DFT results

| crystal | symmetry | case | method | remark | result |
|---|---|---|---|---|---|
| gas-phase dissociative ionization e⁻ + Sn(allyl)Cl3 → SnCl3⁺ + allyl + 2 e⁻ | - | - | PBE0-D3(BJ)//ωB97X-D3(BJ) | not checked against measurements | reaction threshold energy from thermochemistry at 0 K 10.80 eV |
| wurtzite GaN doped with 25% Lu on the cation sites | - | no applied stress, one SQS realization with cell contents Ga₃₆Lu₁₂N₄₈ | r2SCAN+rVV10 | - | average Born effective charge of Ga perpendicular to the c axis 2.70 e; mean Z*_33 of Ga (3 ∥ c) 2.78 e; average Born effective charge of Lu perpendicular to the c axis 2.84 e; mean Z*_33 of Lu (3 ∥ c) 3.20 e; average Born effective charge of N perpendicular to the c axis -2.73 e; mean Z*_33 of N (3 ∥ c) -2.89 e |
| ruthenium metal (Ru) | P6₃/mmc | interstitial H at the coherent twin boundary on (10-12) | PBEsol on r2SCAN geometries | not checked against measurements | ΔE_seg, most favourable site in the fault, negative values favouring segregation -0.122 eV |
| SiGe (F-43m) with P on 3.12% of the Si sites (7.3×10²⁰ cm⁻³) | - | ordered alloy, periodic array of neutral dopants, at the undoped r2SCAN lattice, no spin-orbit coupling | TASK on r2SCAN geometries | not checked against measurements | Fermi velocity relative to that of the undoped band, corrected for supercell zone folding 0.93; band-unfolding weight on the Fermi surface 78 %; phosphorus admixture in the band at the Fermi energy 7.9 %; Fermi-surface band character from the original atom on the dopant site, before substitution 1.5 % |